Compound, Space group, System, Theory, Remark, Result
sodium iridium sulfide NaIrS2, "R-3m, rhombohedral", -, TASK, -, theoretical band gap 1.80 eV
ε-titanium monoxide, -, -, AM05, -, "near-Fermi-level density of states (DOS, window half-width ≈ 0.4 eV) 0.286 states/eV per atom"
Au3Rb2KCs3Cl3, "Cm, monoclinic", -, r2SCAN+D3(BJ), -, mean atomic volume 39.9 Å3/atom
Ta2CSb, P63/mmc, -, optB88-vdW, without LO-TO splitting, highest Γ-point phonon frequency 600 cm-1
Sn2Ge3Si3, R3m, -, HSE, doubtful, theoretical band gap 0.20 eV
BeHg3S4, I-42m, +0.5% biaxial strain in the (001) plane, PET-OMAD-S (machine-learned potential), -, mean atomic volume 21.9 Å3/atom
Bi3SbS3Te3, "Pm, monoclinic", -, MS-B86bl, doubtful: it includes the strain energy of another functional's geometry, formation energy per atom -0.18 eV/atom
HfBaP2O8, "P-3m1, trigonal", -1.5% biaxial strain in the (0001) plane, revPBE0, -, theoretical band gap 7.16 eV
O1-nickel dioxide, -, +0.75% uniaxial strain along [1-100], r2SCAN+D3(BJ), -, energy relative to the unstrained structure 0.549 meV/atom; uniaxial tensile stress (negative in compression) 2.631 GPa
tin oxide Sn2O, "P-3m1, trigonal", -, DFT-LDA, without LO-TO splitting, highest Γ-point phonon frequency 164 cm-1
Ti-Os-Al compound TiOsAl2, "F-43m, cubic", -, BEEF-vdW, -, wavenumber of the lowest-lying optical phonon at the Brillouin zone centre (negative if imaginary) 174.5 cm-1
WC-type zirconium monosulfide, -, -, HISS, -, wavenumber of the lowest-lying optical phonon at the Brillouin zone centre (negative if imaginary) 329.0 cm-1